DD-r2SCAN predicts that the vacancy–vacancy complex ($\mathrm{V_{O}}$–$\mathrm{V_{In}}$) in monoclinic InGaZnO$_4$ [P2/m, no. 10] (with its cations ordered, on the In site with 6 O neighbours at a mean 2.19 Å and the O site with 3 In + 1 Zn neighbours at a mean 2.12 Å, net spin 1 μB at charge 0 and 0 μB at charge -1) (remark: such values missed their lab check) has a vertical emission energy for recombination of a conduction band electron with the defect in charge state 0 of 1.00 eV, an optical ionization energy (vertical) for electron detrapping from charge -1 of 3.47 eV, a classical (Franck-Condon) emission energy for radiative hole capture at charge -1 of 0.62 eV and a Franck-Condon photoionization energy for hole release from charge 0 of 3.08 eV.
ωB97M-V//ωB97X-D3(BJ) gives gaseous Ta(vinyl)F3 (name: trifluoro(vinyl)tantalum) (remark: not checked against measurements) an adiabatic electron affinity E$_{ea}$ of 1.28 eV.
PBEsol on r2SCAN geometries gives the (111) ISF in cubic Pt [Fm$\bar{3}$m, no. 225] (under 2% tensile biaxial strain in the plane) (remark: not checked against measurements) a fault energy per unit area of 384 mJ/m².
ωB97M-V//ωB97X-D3(BJ) gives the gas-phase dissociative ionization e⁻ + RuH(CO)3 → Ru(CO)3⁺ + H + 2 e⁻ (remark: not checked against measurements) a thermodynamic energy threshold E$_{thr}$ at 0 K of 9.94 eV.
PBEsol + defect scattering theory predicts that a Ni monovacancy in cubic Ni$_3$Si [Pm$\bar{3}$m, no. 221] (remark: not checked against measurements) has a dρ_0/dc (c → 0) of 22.0 μΩ cm per at.%.
r2SCAN+rVV10 predicts that a free-standing (110) film of 6 cation layers cut from tetragonal (P42/nmc) HfO2 (indexed on a 3.6 × 3.6 × 5.2 Å cell, with 3 H2O taken up on each face per 26 Å² cell) (remark: not checked against measurements) has a cation-plane spacing d(1–2), numbered from the outermost plane, mean of top and bottom of 2.522 Å, a cation-plane spacing d(2–3), numbered from the outermost plane, mean of top and bottom of 2.516 Å and a cation-plane spacing d(3–4), numbered from the outermost plane, mean of top and bottom of 2.524 Å.
HSE06-D3(BJ)//r2SCAN+rVV10 predicts that the reaction [C2H5O]* + MoO2Cl2 → Cl* + [C2H5O]MoO2Cl at a full inhibitor layer of ethanol (bound by EtOH + OH* → C2H5O* + H2O; 3.4 per nm²) on amorphous SiO2 with 4.1 OH per nm² (1.45 nm² cell) (remark: not checked against measurements; an unconfirmed saddle; one patch of a glass that a learned potential made; the slab has a lower form) has a saddle-point energy relative to the isolated reactants of 0.57 eV and a barrier height measured from the adsorbed state of 1.27 eV.
transition-state theory on r2SCAN+rVV10 with PBEsol's prefactor predicts that a single Rh adatom at an Ti-substituted B-type step of Rh(111), with every second edge atom replaced by Ti (remark: this method missed its lab check on barriers; the adatom is metastable, as it's lower once it enters or rearranges the surface; the slab's magnetism may be an artefact; the added element's arrangement is assumed; the prefactor is assumed, and may be tenfold off; only a scale, as the barrier is under 3 kT) has an exchange rate per path for step descent at 25 °C of 1.1e+12 s⁻¹, an exchange rate per path for step descent at 100 °C of 1.2e+12 s⁻¹, an exchange rate per path for step descent at 250 °C of 1.5e+12 s⁻¹ and an exchange rate per path for step descent at 400 °C of 1.6e+12 s⁻¹.